{"compound": "ordered Mo5Ge1.5Si1.5", "space_group": "Fmm2", "system": "-2.4% uniaxial strain along [100]", "method": "PET-OMat-S (machine-learned potential)", "cell volume per atom [Å³/atom]": 14.7}
{"compound": "GaBiO4", "space_group": "P3121", "method": "DFT-PBEsol", "remark": "doubtful", "hole effective mass m_h* harmonically averaged over directions [mₑ]": 5.284}
{"compound": "zirconium tetrachloride (ZrCl4)", "space_group": "P2/c", "system": "at 8 GPa", "method": "PBE+D3(BJ)", "electron effective mass m* [mₑ]": 1.06}
{"compound": "Ta2Nb3C2N3", "space_group": "Amm2", "method": "DFT-PBE", "formation energy [eV/atom]": -0.81}
{"compound": "Si8C5Ge3", "space_group": "Pm", "method": "TPSS", "remark": "doubtful: it includes the strain energy of another functional's geometry", "formation energy [eV/atom]": 0.33}
{"compound": "LaInBi", "space_group": "I41md", "method": "SevenNet-0 (machine-learned potential)", "remark": "doubtful: it relaxed to a cell whose proportions differ from the given one's by over 8%", "formation energy [eV/atom]": -0.51}
{"compound": "Sr2VCrO5", "space_group": "Ima2", "method": "PBE+U", "cell volume per atom [Å³/atom]": 14.2}
{"compound": "InAlAsSb", "space_group": "Pmm2", "system": "-0.75% biaxial strain in the (100) plane", "method": "SevenNet-0+D3(BJ) (machine-learned potential)", "energy difference ΔE with respect to the unstrained lattice [meV/atom]": 0.845, "mean in-plane stress σ_∥ (positive = tensile) [GPa]": -0.630}